Computed values

r2SCAN+rVV10 gives the reaction SiH2Cl2 → SiH2Cl* + Cl* (dissociative adsorption) on W(110) clean surface (periodic surface cell, 1.13 nm²) a transition-state Bader charge of the reacting Si atom of 1.46 e and a transition-state Bader charge of the reacting Cl atom of -0.63 e.
r2SCAN+rVV10 gives the reaction MoCl5 → MoCl4* + Cl* (opening one of the surface's Si-O bonds) on amorphous SiO2 functionalized with 4.1 Si-CH3 groups per square nanometer (simulation cell cross-section 1.45 nm²) (remark: one patch of a glass that a learned potential made; the slab may have a lower form) a transition-state Bader charge of the reacting Si atom of 3.28 e, a transition-state Bader charge of the reacting O atom of -1.26 e, a transition-state Bader charge of the reacting Mo atom of 2.23 e and a transition-state Bader charge of the reacting Cl atom of -0.76 e.
r2SCAN+rVV10 gives the reaction Si-H* + MoO2Cl2 → Si-MoO2Cl* + HCl on (0001) face of 4H-SiC with a single hydrogen atom on every outermost silicon (simulation cell cross-section 0.98 nm²) (remark: on the hexagonally stacked one of this polytype's two terraces) a transition-state Bader charge of the reacting Si atom of 2.09 e, a transition-state Bader charge of the reacting H atom of 0.20 e, a transition-state Bader charge of the reacting Mo atom of 2.17 e and a transition-state Bader charge of the reacting Cl atom of -0.37 e.
r2SCAN+rVV10 predicts that the reaction C6H4N3* + H2O → benzotriazole + OH* at a full inhibitor layer of benzotriazole (bound by benzotriazole + NH2* → C6H4N3* + NH3; 3.4 per nm²) on amorphous Si3N4 with 4.3 NH2 and 4.3 NH per nm² (1.16 nm² cell) (remark: one patch of a glass that a learned potential made; the saddle covers only part of the step; the slab has a lower form; the top comes before the co-reactant splits) has a transition-state Bader charge of the reacting Si atom of 3.17 e, a transition-state Bader charge of the reacting O atom of -1.24 e and a transition-state Bader charge of the reacting H atom of 0.60 e.